Computed values

compound, system, functional, remark, result
clean Ru(0001) surface, "reaction Ru(acac)2(CO)2 → Ru(acac)2(CO)* + CO* (Ru(acac)2(CO)2 = bis(acetylacetonato)dicarbonylruthenium) at a full inhibitor layer of acetylacetone (enol) (bound by Hacac → C5H7O2* + ½ H2; 2.5 per nm²), simulation cell cross-section 1.57 nm²", rev-vdW-DF2//r2SCAN+rVV10, "not checked against measurements; a higher saddle may lie on the way; from a constrained structure, not a true saddle", "transition-state energy (relative to the separated reactants) 0.70 eV; activation barrier (from the adsorbed state) 1.35 eV; shift of the transition-state energy by the inhibitor (inhibited less uninhibited surface, each at its best site) 3.70 eV"
"4H-SiC(0001), with one OH on each top Si atom", "bis(ethylbenzene)molybdenum adsorbed, 0.98 nm² cell", transition-state theory on HSE06-D3(BJ)//r2SCAN+rVV10, not checked against measurements; an electron probably moves on adsorption; on the hexagonally stacked one of this polytype's two terraces, Arrhenius activation energy of molecular desorption (250 °C) 0.84 eV; log10 of the rate constant of molecular desorption in s⁻¹ (150 °C) 8.1; log10 of the rate constant of molecular desorption in s⁻¹ (250 °C) 10.1; log10 of the rate constant of molecular desorption in s⁻¹ (350 °C) 11.3; log10 of the rate constant of molecular desorption in s⁻¹ (450 °C) 12.2
clean W(110) surface, "reaction Hf(NMe2)4 → Hf(NMe2)3* + NMe2* (Hf(NMe2)4 = tetrakis(dimethylamido)hafnium) at a full inhibitor layer of (tert-butyl)(dimethylamino)dimethylsilane (bound by SiMe2(tBu)(NMe2) → SiC8H20N* + ½ H2; 2.0 per nm²), 10 Pa gas pressure, 1.48 nm² cell", transition-state theory on rev-vdW-DF2//r2SCAN+rVV10, "not checked against measurements; a higher saddle may lie on the way; the inhibitors move aside, over an unknown barrier; with estimated vibrations", log10 of the rate constant of the reaction from the adsorbed state in s⁻¹ (250 °C) -23.9
OH-terminated amorphous Al2O3 (7.2 OH nm⁻²), "reaction Mo(CO)6 → Mo(CO)5* + CO at a full inhibitor layer of trimethoxy(phenyl)silane (bound by SiPh(OMe)3 + H* → SiC8H11O2* + CH4O; 1.8 per nm²), simulation cell cross-section 1.11 nm²", optB88-vdW//r2SCAN+rVV10, not checked against measurements; one patch of a glass that a learned potential made; the slab has a lower form, transition-state energy (relative to the separated reactants) 1.08 eV; activation barrier (from the adsorbed state) 1.85 eV; reaction energy (from the separated reactants to the adsorbed products) 1.08 eV; reaction energy (from the separated reactants to the separated products) 0.68 eV
OH-terminated amorphous HfO2 (6.7 OH nm⁻²), "reaction [C6H4N3]* + Hf(NMe2)4 → NMe2* + [C6H4N3]Hf(NMe2)3* (Hf(NMe2)4 = tetrakis(dimethylamido)hafnium) at a full inhibitor layer of benzotriazole (bound by benzotriazole + OH* → C6H4N3* + H2O; 4.2 per nm²), less one molecule per cell,, 10 Pa gas pressure, 1.19 nm² cell", transition-state theory on HSE06-D3(BJ)//r2SCAN+rVV10, "not checked against measurements; from a constrained structure, not a true saddle; one patch of a glass that a learned potential made; the top is only an upper limit; the top may be a constrained point on the way into the layer; the top of the way in, as none of the reaction's own was located; with estimated vibrations", log10 of the rate constant of the reaction from the adsorbed state in s⁻¹ (250 °C) -4.1
OH-terminated amorphous SiO2 (4.1 OH nm⁻²), "reaction O-H* + RuCpEt(CO)2 → O-RuEt(CO)2* + CpH (RuCpEt(CO)2 = dicarbonyl(cyclopentadienyl)(ethyl)ruthenium) at a full inhibitor layer of bis(dimethylamino)dimethylsilane (bound by SiMe2(NMe2)2 + H* → SiC4H12N* + C2H7N; 2.1 per nm²), simulation cell cross-section 1.45 nm²", optB88-vdW//r2SCAN+rVV10, not checked against measurements; an unconfirmed saddle; one patch of a glass that a learned potential made; the slab has a lower form, "transition-state energy (relative to the separated reactants) 1.37 eV; activation barrier (from the adsorbed state) 2.39 eV; shift of the transition-state energy by the inhibitor (inhibited less uninhibited surface, each at its best site) 1.24 eV"
"disordered RuO2 layer on Ru(0001), with 3.8 OH per nm² (a model of ruthenium's native oxide)", "reaction O-H* + Hf(NEtMe)4 → O-Hf(NEtMe)3* + HNEtMe (Hf(NEtMe)4 = tetrakis(ethylmethylamido)hafnium), 10 Pa gas pressure, 1.57 nm² cell", transition-state theory on rev-vdW-DF2//r2SCAN+rVV10, "not checked against measurements; a lower, reacted state exists; assumes that the by-product leaves before the product settles; its electronic state is in doubt; one patch of a glass that a learned potential made; with estimated vibrations", Arrhenius activation energy of desorption of the gaseous product (250 °C) 1.27 eV; log10 of the rate constant of desorption of the gaseous product in s⁻¹ (250 °C) 2.8
bare Mo(110), "reaction C5H15N2Si* → CH3* + C4H12N2Si* at a full inhibitor layer of tris(dimethylamino)(methyl)silane (bound by SiMe(NMe2)3 → SiC5H15N2* + C2H6N*; 1.3 per nm²), 1.54 nm² cell", r2SCAN+rVV10, this method missed its lab check on layers' densities and losses; the products may lie far above their lowest places, reaction energy (to the adsorbed products) 0.32 eV
"amorphous Si3N4, surface groups: 4.3 NH2/nm² + 4.3 NH/nm²", "reaction [C9H21NO3Si]H* + HfCl4 → [C9H21NO3Si]HfCl3* + HCl at a full inhibitor layer of (3-aminopropyl)triethoxysilane (bound by APTES → SiC9H22NO3* + H*; 1.7 per nm²), less one molecule per cell,, simulation cell cross-section 1.16 nm²", r2SCAN+rVV10, not checked against measurements; its edge-sharing tetrahedra may be unusually reactive; one patch of a glass that a learned potential made; the slab has a lower form, reaction energy (from the separated reactants to the separated products) -0.19 eV
clean Ir(111) surface, "reaction Ru(EtCp)2 → C14H17Ru* + H* (by C-H scission; Ru(EtCp)2 = bis(ethylcyclopentadienyl)ruthenium), 10 Pa gas pressure, 1.02 nm² cell", transition-state theory on optB88-vdW//r2SCAN+rVV10, r2SCAN+rVV10 missed its lab check on sticking probabilities; a higher saddle may lie on the way; crowded by its periodic images; the adsorbed molecule has a nearly broken bond; with estimated vibrations, Arrhenius activation energy of the reaction from the adsorbed state (250 °C) 0.88 eV; log10 of the rate constant of the reaction from the adsorbed state in s⁻¹ (250 °C) 4.8
TiN(100) (clean surface), "reaction C4H12NSi* → CH3* + C3H9NSi* at a full inhibitor layer of bis(dimethylamino)dimethylsilane (bound by SiMe2(NMe2)2 → SiC4H12N* + C2H6N*; 1.1 per nm²), simulation cell cross-section 1.78 nm²", transition-state theory on rev-vdW-DF2//r2SCAN+rVV10, "r2SCAN+rVV10 missed its lab check on layers' densities and losses; faster ways of decomposing weren't searched; the product can fall back, so it assumes a further step that takes 1 s; the products may lie far above their lowest places; with estimated vibrations", "log10 of the net rate per site in s⁻¹, ignoring competing reactions (150 °C) -17.5; log10 of the net rate per site in s⁻¹, ignoring competing reactions (250 °C) -14.2; log10 of the net rate per site in s⁻¹, ignoring competing reactions (350 °C) -12.0; log10 of the net rate per site in s⁻¹, ignoring competing reactions (450 °C) -10.4"
clean Cu(111) surface, "bis(ethylbenzene)molybdenum adsorbed, simulation cell cross-section 1.48 nm²", r2SCAN+rVV10, crowded by its periodic images; the adsorbed molecule is an ion, shortest distance from the molecule's H to the surface's Cu 2.38 Å; net Bader charge of the adsorbed molecule 0.41 e
bare WC(0001) with an outermost W layer, "reaction Hf(NMe2)4 → Hf(NMe2)3* + NMe2* (Hf(NMe2)4 = tetrakis(dimethylamido)hafnium) at a full inhibitor layer of aniline (bound by aniline → C6H6N* + ½ H2; 3.4 per nm²), simulation cell cross-section 0.88 nm²", optB88-vdW//r2SCAN+rVV10, "not checked against measurements; from a constrained structure, not a true saddle; the layer has a lower form", "transition-state energy (relative to the separated reactants) 5.65 eV; shift of the transition-state energy by the inhibitor (inhibited less uninhibited surface, each at its best site) 8.25 eV"
"Co native oxide surface model: wurtzite CoO(0001), 5.7 OH/nm², all bridging", "reaction Ru(tmm)(CO)3 → C7H5O3Ru* + H* (by C-H scission; Ru(tmm)(CO)3 = tricarbonyl(trimethylenemethane)ruthenium) at a full inhibitor layer of butanethiol (bound by BuSH + OH* → C4H9S* + H2O; 5.7 per nm²), 10 Pa gas pressure, 1.40 nm² cell", transition-state theory on rev-vdW-DF2//r2SCAN+rVV10, "not checked against measurements; a structure isn't fully relaxed; from a constrained structure, not a true saddle; this method nearly closes the oxide's gap; with estimated vibrations", log10 of the rate constant of the reaction from the adsorbed state in s⁻¹ (250 °C) -49.4
amorphous MoO3 with 4.1 OH/nm² (model of the native oxide on Mo), "reaction O-H* + MoO2Cl2 → O-MoO2Cl* + HCl at a full inhibitor layer of pyridine (bound by pyridine → C5H4N* + H*; 2.0 per nm²), simulation cell cross-section 1.46 nm²", optB88-vdW//r2SCAN+rVV10, "not checked against measurements; a structure isn't fully relaxed; from a constrained structure, not a true saddle; its electronic state is in doubt; one patch of a glass that a learned potential made", activation barrier (from the adsorbed state) 0.74 eV
Si(100)-(2×1) surface with one NH2 and one H per dimer and all NH2 groups aligned on one side of the row, "reaction Si-H* + MoCl5 → Si-Cl* + MoHCl4 at a full inhibitor layer of butanethiol (bound by BuSH + NH2* → C4H9S* + NH3; 3.4 per nm²), 10 Pa gas pressure, 1.18 nm² cell", transition-state theory on rev-vdW-DF2//r2SCAN+rVV10, "not checked against measurements; from a constrained structure, not a true saddle; the true top may be higher; with estimated vibrations", "log10 of the net rate per site in s⁻¹, ignoring competing reactions (250 °C) -2.2; log10 of the net rate per site in s⁻¹, ignoring competing reactions (400 °C) -2.2; log10 of the net rate per site in s⁻¹, ignoring competing reactions (550 °C) -2.1"